Calculated properties

The initial uptake of MoO2Cl2 with no inhibitor on pair of bare Ru(0001) and, as its reference, amorphous HfO$_2$ with 6.7 OH/nm² (p$_{precursor}$ = 10 Pa) was studied in transition-state theory on rev-vdW-DF2//r2SCAN+rVV10 (no better than guessing on published processes) (remark: this method missed its lab check on sticking probabilities; first steps on ideal surfaces, not a film's selectivity; one patch of a glass that a learned potential made; this approach missed its lab check on selectivity; uptake on Ru(0001) may be too high), where its log10 uptake rate on Ru(0001) minus log10 uptake rate on HfO$_2$ at 250 °C equals 0.0, its log10 uptake rate on Ru(0001) minus log10 uptake rate on HfO$_2$ at 400 °C equals 0.1 and its log10 uptake rate on Ru(0001) minus log10 uptake rate on HfO$_2$ at 550 °C equals 0.4.